- orthorhombic CaNbO3, neutral O vacancy (V(O)), O-rich: r2SCAN meta-GGA defect formation energy 5.93 eV
- K16BiV15O48 (Pm), neutral O vacancy (Vac(O)), O-rich: r2SCAN meta-GGA defect formation energy -0.74 eV